Crystal; System; Method; Remark; Core-level Cu 2p3/2 binding energy (from the Fermi level, calibrated to one measured line) [eV]; Core-level Cu 2p3/2 binding-energy shift (relative to the substrate's own line) [eV]; Initial-state part of the Cu 2p3/2 shift (relative to the substrate's own line) [eV]; Final-state (screening) part of the Cu 2p3/2 shift (relative to the substrate's own line) [eV]
clean Cu(111) surface; "surface Cu atom (bonded to 9 Cu, and to F of the adsorbate; level with the adsorbate-free surface's top heavy atom; one of 5 alike) beside intact adsorbed SnF4, adsorption density 1.14 nm⁻²"; r2SCAN ΔSCF on r2SCAN+rVV10 geometries; "its lab check passed, but had no case like this; partly dissociated, with a bond stretched by over 18%"; 932.40; -0.40; -0.55; 0.15